DFT results

Within TASK on r2SCAN+rVV10 geometries, a shorted metal-ferroelectric-metal structure of Pca2_1 Hf0.5Zr0.5O2(001) with N-terminated TiN(111) as top and bottom electrodes (8 cation planes thick, ordered alloy, rock-salt TiN strained to fit the film, abrupt single-domain model, polarization counted from cubic fluorite, with 1/2 O added and 1/2 H added for each outermost cation at its top interface, at the top electrode) (remark: the same calculation in r2SCAN+rVV10 missed its lab check; an electrode reconstructed; includes any change in the interface's bonding) is found to have a change in the interfacial barrier EC − EF on ferroelectric switching (P away from minus toward the electrode) of 0.96 eV.